Q: What does r²SCAN give for Sc2GaAlO6(102) surface (space group No. 14)?
A: The surface energy σ is 1.6 J/m2.

Q: What does r2SCAN+U give for VO2 (space group No. 2)?
A: The ΔH_f is -2.5 eV/atom.
When VO2 (P21/c) is measured, the formation enthalpy is -172 kcal/mol, or -2.486 eV/atom (298 K).

Task: estimate the r²SCAN result for Sc2MnAl3 (space group No. 166).
Answer: ΔH_f -0.5 eV/atom

Task: estimate the G0W0 from r2SCAN result for Na2GaRhSe4 (space group No. 10) (start: r²SCAN).
Answer: lowest direct E_g^QP (G0W0 from r2SCAN) 1.84 eV and ΔE_g (direct minus fundamental, G0W0 from r²SCAN) 0.19 eV

Task: estimate the r2SCAN+rVV10 result for Cs2Mg19Te20 (space group No. 115).
Answer: shear modulus 13 GPa and modulus of elasticity in tension 35 GPa

Task: estimate the G0W0 from r2SCAN (with r2SCAN's spin-orbit coupling added) result for Au2TeBr6 (space group No. 148).
Answer: calculated direct QP gap (G₀W₀+SOC) 2.30 eV and calculated energy difference between the lowest direct and fundamental quasiparticle gaps (G₀W₀ including spin–orbit coupling) 0.10 eV

Q: What does r²SCAN give for the (22-1) surface of Ag4PbHgZn4(AsO4)6 (space group C2) (remark: may be polar)?
A: The surface energy σ is 0.6 J/m2.

Task: estimate the r²SCAN result for B4As3P (space group No. 121).
Answer: ΔH_f -0.2 eV/atom